{"formula": "Zr₃PdNiCuAl₃", "sg": "P-6", "case": "neutral Pd-on-Al antisite, vs. pure elements, 27 atoms/cell", "xc": "HSE06", "remark": "doubtful: it includes the strain energy of another functional's geometry", "ΔE_f [eV]": 0.34}
{"formula": "IrZnGa₄", "sg": "I4/mcm", "case": "neutral H at an interstitial site, vs. pure elements, 24 atoms/cell", "xc": "HSE06", "remark": "doubtful: it includes the strain energy of another functional's geometry", "ΔE_f [eV]": 0.29}
{"formula": "NbPt5Pd2", "sg": "I4/mmm", "case": "neutral Pt vacancy (next to 4 Nb and 8 Pt), 32-atom cell, from the pure elements", "xc": "PBEsol", "ΔE_f [eV]": 1.44}
{"formula": "Pd₅Si", "sg": "Cmcm", "case": "neutral missing Pd atom (next to 11 Pd and 1 Si), silicon-rich, 36 atoms/cell", "xc": "vdW-DF-cx", "remark": "doubtful: it includes the strain energy of another functional's geometry", "ΔE_f [eV]": 0.92}
{"formula": "YPd₅Te", "sg": "P4/mmm", "case": "neutral missing Y atom, vs. pure elements, 28 atoms/cell", "xc": "r2SCAN+SOC", "ΔE_f [eV]": 4.58}
{"formula": "Ag₃Cu₄", "sg": "P1", "case": "neutral missing Cu atom (next to 5 Ag and 7 Cu), copper-rich, 35 atoms/cell", "xc": "PBEsol", "ΔE_f [eV]": 1.01}
{"formula": "Sr₂PtZn₃Ge₄", "sg": "P-4m2", "case": "neutral missing Ge atom (site 1 of 3), vs. pure elements, 30 atoms/cell", "xc": "MACE-MPA-0 (machine-learned potential)", "ΔE_f [eV]": 0.54}
{"formula": "HfZr₄Ag", "sg": "P4/mmm", "case": "neutral C at an interstitial site, vs. pure elements, 24 atoms/cell", "xc": "optB88-vdW", "remark": "doubtful: it includes the strain energy of another functional's geometry", "ΔE_f [eV]": -1.83}
{"formula": "Ga3AlPAs3", "sg": "Pmm2", "case": "neutral Ga-on-P antisite, 32-atom cell, from the pure elements", "xc": "HSE06", "remark": "doubtful: it includes the strain energy of another functional's geometry", "ΔE_f [eV]": 3.43}
{"formula": "Hf2Zr2S5Se3", "sg": "P3m1", "case": "neutral Li interstitial, 36-atom cell, from the pure elements", "xc": "PBEsol", "remark": "doubtful: it includes the strain energy of another functional's geometry", "ΔE_f [eV]": -1.63}
{"formula": "ScZn3InO6", "sg": "R3m", "case": "neutral Zn vacancy (site 3 of 3), 33-atom cell, from the pure elements", "xc": "SevenNet-l3i5 (machine-learned potential)", "remark": "doubtful: the cell, or its vacuum, may be too small for this result", "ΔE_f [eV]": 4.40}
{"formula": "CuSnSb", "sg": "P3m1", "case": "neutral Sn self-interstitial, vs. pure elements, 27 atoms/cell", "xc": "SevenNet-l3i5 (machine-learned potential)", "ΔE_f [eV]": -0.35}